First-principles data

With HSE06, we obtain for chlorine interstitial in low-density a-InGaZnO₄ with a density of 5.53 g cm⁻³ (EF at the CBM, referenced to ½Cl₂) (remark: a learned potential made the glass; not checked against measurements) a standard deviation over sites of the formation energy (charge -1) of 0.34 eV.